1. vacancy-ordered double perovskite cesium hexabromoplatinate in No. 225: DFT (r2SCAN) D_calc 4.959 g/cm³, mean nearest-neighbor separation 2.790 Å, lattice parameter along the a axis 10.80 Å, average distance from the Br site to its first coordination shell 2.495 Å [measured: a = 10.63 Å (K2PtCl6 type, cubic, X-ray powder diffraction)]
2. NaBiS2 in R-3m: DFT (r2SCAN) D_calc 5.144 g/cm³, mean nearest-neighbor separation 2.860 Å, lattice parameter along the a axis 4.044 Å, lattice constant c 20.25 Å, shortest Bi nearest-neighbor distance 2.838 Å
3. aluminum arsenide, biaxial ε_∥ = +1.6%, (110) plane: DFT (r2SCAN) D_calc 3.616 g/cm³, mean nearest-neighbor separation 2.468 Å, smallest first-neighbour distance of aluminum 2.468 Å, longest Al bond length in the first coordination shell 2.487 Å, ε_zz (z normal to the (110) plane) -0.856 % [measured: unstrained AlAs (zincblende, F-43m): density = 3.76 g/cm³]
4. Al2AsInN2 in No. 44: DFT-PBEsol D_calc 4.998 g/cm³, mean nearest-neighbor separation 2.064 Å, lattice parameter along the a axis 3.110 Å, b-axis lattice constant 11.58 Å, lattice constant c 5.013 Å, mean distance d_avg of the 4 nearest atoms from the N site 1.991 Å
5. MnO4Pt in No. 65: DFT-PBE D_calc 8.404 g/cm³, mean nearest-neighbor separation 1.930 Å, lattice parameter along the a axis 6.361 Å, lattice constant c 3.060 Å, mean distance d_avg of the 6 nearest atoms from the Pt site 1.996 Å
6. AlAsGaN in No. 156: DFT-PBEsol D_calc 4.800 g/cm³, mean nearest-neighbor separation 2.084 Å, lattice parameter along the a axis 3.520 Å, lattice constant c 5.986 Å, mean distance d_avg of the 4 nearest atoms from the As site 2.363 Å
7. Re2SeTa2Te7 in No. 156: r2SCAN+rVV10 D_calc 9.119 g/cm³, mean nearest-neighbor separation 2.711 Å, lattice parameter along the a axis 3.638 Å, lattice constant c 27.12 Å, mean distance d_avg of the 6 nearest atoms from the Ta site 2.783 Å
8. Te4VY in No. 187, at 1.5 GPa: DFT-PBE D_calc 6.230 g/cm³, mean nearest-neighbor separation 2.896 Å, mean distance d_avg of the 6 nearest atoms from the V site 2.745 Å
9. AsPRu2Zr2 in No. 174: DFT (LDA) D_calc 8.895 g/cm³, mean nearest-neighbor separation 2.526 Å, lattice parameter along the a axis 6.409 Å, lattice constant c 7.721 Å, mean distance d_avg of the 15 nearest atoms from the Zr site 2.984 Å
10. Ir3Mo in No. 221: DFT-PBEsol D_calc 19.58 g/cm³, mean nearest-neighbor separation 2.722 Å, lattice parameter along the a axis 3.850 Å, mean distance d_avg of the 12 nearest atoms from the Mo site 2.722 Å
11. CGe3Nb2Si2 in No. 35: DFT (LDA) D_calc 6.083 g/cm³, mean nearest-neighbor separation 2.223 Å, lattice parameter along the a axis 7.478 Å, b-axis lattice constant 14.67 Å, lattice constant c 4.695 Å, average distance from the Nb site to its first coordination shell 2.348 Å
12. ZrNbTi2O8 in C222: DFT-PBE D_calc 4.384 g/cm³, mean nearest-neighbor separation 1.995 Å, lattice parameter along the a axis 5.550 Å, b-axis lattice constant 10.03 Å, lattice constant c 5.548 Å, mean distance d_avg of the 6 nearest atoms from the Nb site 2.003 Å